Calculated properties

With r2SCAN, we obtain for hexagonal V4AuAlGe2 (P-6m2, No. 187) a D(E) averaged from about 0.2 eV below to about 0.2 eV above E_F of 0.975 states/eV per atom.
With HSE06, we obtain for NbCoCu4 (F-43m) (-1.5% biaxial strain in the (001) plane) (remark: doubtful: the average over energy may be far from the value at the Fermi level itself, and can even change the other way) a D(E) averaged from about 0.2 eV below to about 0.2 eV above E_F of 0.161 states/eV per atom.
With r2SCAN+rVV10, we obtain for rhombohedral SrGe2P2 (R-3m, No. 166) (uniaxially strained by +1.5% along [0001], zero transverse strain) a D(E) averaged from about 0.2 eV below to about 0.2 eV above E_F of 0.046 states/eV per atom, a strain energy E_s of 1.114 meV/atom and a uniaxial stress (tension positive) of 1.228 GPa.
Calculations on tetragonal Pd5Cu3 (P4/mmm, No. 123) (under +0.75% shear between [100] and [001]) with PBEsol yield a D(E) averaged from about 0.2 eV below to about 0.2 eV above E_F of 1.123 states/eV per atom, a strain energy E_s of 0.231 meV/atom and a stress in shear of 0.739 GPa.
Calculations on Ge3Si3C4 (R3m) (at 2 GPa) with r2SCAN yield a D(E) averaged from about 0.2 eV below to about 0.2 eV above E_F of 0.197 states/eV per atom.
With r2SCAN, we obtain for tetragonal AgHg5Cu (I4mm, No. 107) a D(E) averaged from about 0.2 eV below to about 0.2 eV above E_F of 0.319 states/eV per atom.
With PBEsol, we obtain for tetragonal YZnSn2 (P4/nmm, No. 129) (uniaxial strain ε = +3.6% along [100]) a D(E) averaged from about 0.2 eV below to about 0.2 eV above E_F of 0.412 states/eV per atom, a strain energy E_s of 7.910 meV/atom and a uniaxial stress (tension positive) of 3.089 GPa.
With PBEsol, we obtain for CaPb2 (R-3m) a D(E) averaged from about 0.2 eV below to about 0.2 eV above E_F of 0.225 states/eV per atom and an average band velocity magnitude at E_F of 5.119 10⁵ m/s.
With MN15-L, we obtain for Pt3Au7 (Amm2) a D(E) averaged from about 0.2 eV below to about 0.2 eV above E_F of 0.350 states/eV per atom.
With TM, we obtain for NbSn2Se6 (C2/m) (on the lattice of NbSn2S6) a D(E) averaged from about 0.2 eV below to about 0.2 eV above E_F of 0.245 states/eV per atom.
With BEEF-vdW, we obtain for rhombohedral Sc4AgNi2Zn (R-3m, No. 166) a D(E) averaged from about 0.2 eV below to about 0.2 eV above E_F of 0.791 states/eV per atom.
Calculations on rhombohedral La4Se3 (R-3m, No. 166) with SCAN+rVV10 yield a D(E) averaged from about 0.2 eV below to about 0.2 eV above E_F of 0.850 states/eV per atom.